DFT results

We ran MACE-MPA-0 (machine-learned potential) on Li2TaAsO6 (P4/m) and found that its volume is 10.6 A^3/atom.
When MgHgCl4 (P-4m2) (at p = 2 GPa) is calculated with LDA, the volume is 21.5 A^3/atom.
We ran PBEsol on CrW3CN3 (P3m1) and found that its volume is 9.6 A^3/atom.
When Fe2CoPt5Ni2 (P4mm) ((100) in-plane biaxial strain of +1%) is calculated with EAM (force field), the volume is 12.9 A^3/atom.
We ran GFN1-xTB (tight binding) on WZrS3Se (P3m1) (at 4 GPa) and found that its volume is 18.3 A^3/atom.
When Pb3Zr2O7 (I4/mmm) is calculated with PBEsol, the volume is 14.9 A^3/atom.
We ran CHGNet 0.3.0 (machine-learned potential) on MnCoNi2 (Pmmm) (uniaxially strained by -4.5% along [001]) and found that its volume is 10.9 A^3/atom.
When Si2GeSn (R3m) is calculated with MACE-MPA-0 (machine-learned potential), the volume is 24.4 A^3/atom.